According to HSE06 on r²SCAN geometries, a Ga atom (bonded to 4 O; 3.07 Å from the defect) at an O vacancy (charge +2; the missing O was bonded to 2 Ga and 1 Zn; nearest metals Zn at 2.8 Å, Ga at 3.0 Å, Ga at 3.1 Å, Ga at 3.1 Å and Zn at 3.1 Å) in amorphous InGaZnO4 of low density (5.24 g/cm³) (remark: such values missed their lab check; a learned potential made the glass; includes a lasting rearrangement of the glass) has a ⁷¹Ga quadrupolar coupling constant C_Q of 23.3 MHz.
According to LAK on r²SCAN geometries, a Ga atom (bonded to 4 O; 3.67 Å from the defect) at an O vacancy (charge +2; the missing O was bonded to 2 In and 2 Zn; nearest metals Zn at 2.4 Å, In at 2.4 Å, In at 2.4 Å, Zn at 2.9 Å and Zn at 3.4 Å) in a-InGaZnO (In:Ga:Zn = 1:1:4) (remark: such values missed their lab check; a learned potential made the glass) has a ⁷¹Ga quadrupolar coupling constant C_Q of 14.9 MHz.